- orthorhombic Au2Rh6Ti in Immm: r2SCAN (remark: doubtful) energy of mixing from TiRh8 and TiAu8 in the I4/mmm structure 22.59 meV/atom
- orthorhombic Au6Rh2Ti in Immm: LDA (remark: doubtful: it includes the strain energy of another functional's geometry) energy of mixing from TiRh8 and TiAu8 in the I4/mmm structure 31.49 meV/atom